## bixbyite In2O3 [Ia-3], Ga on In's site next to interstitial O
HSE results
(+2/+1) defect level above the top of the valence band: 0.72 eV
(+2/+1) defect level below the bottom of the conduction band: 1.88 eV
(+1/0) defect level above the top of the valence band: 1.12 eV
(+1/0) defect level below the bottom of the conduction band: 1.48 eV

## Ba2CaO6U [C2/m], Ba monovacancy, at the chemical potential limit most favorable to the defect
r²SCAN with HSE06 band edges results
formation energy (charge +1, Fermi level at VBM): 2.91 eV
formation energy (charge -2, Fermi level at VBM): 5.49 eV

## BaCuSe3Y [Cmcm], Cu-on-Y antisite, at the chemical potential limit most favorable to the defect
r²SCAN+rVV10 with HSE06 band edges results
defect formation energy E^f for a mid-gap Fermi level: 0.89 eV

## Ba2ZnSb2 [Ibam], self-trapped hole
r²SCAN+rVV10 results
remark: no self-trapped carrier was found
trapping energy: 0.00 eV

## Pb2ZrTiO6 (PZT 50/50) [P4mm], Zr-on-Ti antisite
r²SCAN with HSE06 band edges results
remark: further charges may be stable
(+2/0) defect level above the top of the valence band: 0.04 eV
(+2/0) defect level below the bottom of the conduction band: 3.44 eV

## HfZrO4 [P21], (102) surface, ending in ZrO over HfO
r²SCAN results
surface formation energy: 1.51 J/m^2

## Cs3NpO4(OH)2·3H2O [C2/c], (111) surface, outermost layer H (out of OH), subsurface O (out of OH), H (out of OH), CsH, H, O (out of OH) and OH, from the bulk band edges
HSE results
E_vac − E_VBM: 5.83 eV

## 10H-zinc sulfide, Cu at the Zn position, on the 2b lattice site, (x, y, z) = (1/3, 2/3, 0.4)
r²SCAN with HSE06 band edges results
ZPL (e⁻ capture at q = 0): 2.19 eV
Franck–Condon relaxation energy on electron trapping by the 0 charge state: 0.23 eV
average phonon energy for electron capture in charge state 0: 34 meV
lower bound on the Huang–Rhys factor S for electron capture in charge state 0: 6.7
classical CC-diagram barrier to nonradiative electron trapping by a defect of charge 0: 4.16 eV
PL peak position for radiative electron capture by the 0 charge state: 1.96 eV